| formula | symmetry | system | method | ∫(ρ↑ − ρ↓) dV over the atom's Voronoi cell [electrons] | p contribution to the site's PAW-sphere spin magnetisation [electrons] | atomic d spin population ρd (PAW sphere) [electrons] |
|---|---|---|---|---|---|---|
| monoclinic HfO2 | P21/c | (N_{O} + Ca_{Hf}) complex, charge +1, spin 1, on the O site with 3 Hf at a mean 2.08 Å, about C1 symmetry, nucleus: Hf with 7 O at 2.06 to 2.30 Å and 1 N at 2.93 Å, 2.93 Å from the atom with the most spin | HSE06 | 0.006 | 0.001 | 0.004 |